With PBEsol, we obtain for wz-GaN:Mg,Zr with 8.33% Mg and 8.33% Zr as percentages of all cation sites (unstressed, disorder represented by a single Ga40Mg4Zr4N48 quasirandom cell) (remark: not checked against measurements) an electromechanical coupling kt² of 4.2 %.